- CaSeO₃ (space group P2₁/c), +1.5% (010) biaxial strain, out-of-plane dimension fixed: r2SCANh computed smallest direct gap 5.766 eV
- intermetallic Co₃Mn₂Al₂Ni (space group P4̄m2): WC volume 11.4 Å³/atom
- intermetallic Sc₄AgNi₂Cd (space group R3̄m), at the lattice parameters of Sc₄AgNi₂Zn: r2SCAN+rVV10 density of states within about 0.2 eV of the Fermi level 0.653 states/eV per atom
- La₂Au₃Al₄Ge (lanthanum gold aluminum germanide) (space group P4̄m2), uniaxially strained by -2% along [100]: DFT (r2SCAN) lattice constant c 10.48 Å, density 8.484 g/cm³, mean distance to the nearest neighbour 2.710 Å, shortest distance from Au to its first shell of neighbours 2.503 Å, longest distance from Au to its first shell of neighbours 2.616 Å, mean transverse strain 0.654 %
- intermetallic LuAu₂ (space group P6/mmm), uniaxially strained by +1.2% along [0001]: vdW-DF-cx density of states within about 0.2 eV of the Fermi level 0.601 states/eV per atom, mean Fermi velocity 6.114 10⁵ m/s, energy relative to the unstrained cell 1.062 meV/atom, uniaxial stress, positive in tension 1.537 GPa
- CrS (chromium sulfide) (space group P6₃/mmc), (0001) in-plane biaxial strain of -1.2%: DFT (LDA) energy relative to the unstrained cell 2.007 meV/atom, mean in-plane stress, positive in tension -1.553 GPa
- VOF2 (space group Imm2), spins parallel: rev-vdW-DF2 largest spin moment on one atom 1.027 μB
- double perovskite MoZnBa₂O₆: hybrid DFT (HSE06) computed band gap 3.57 eV
- PbCaSeS (space group P4mm): r2SCAN+SOC computed smallest direct gap 0.163 eV
- ReMo3S8 (space group Imm2): rVV10 volume 18.5 Å³/atom
- Sc₂Ni₃MnGe₄ (scandium nickel manganese germanide) (space group P4̄m2), at the lattice parameters of Y₂Ni₃MnGe₄: DFT (LDA) density of states within about 0.2 eV of the Fermi level 0.642 states/eV per atom, spin polarisation near the Fermi level 3.64 %, largest spin moment on one atom 2.118 μB
- BaZnSi (barium zinc silicide) (space group P6₃/mmc), (101̄0) in-plane biaxial strain of +2.4%: PBEsol+D3+SOC density of states within about 0.2 eV of the Fermi level 0.375 states/eV per atom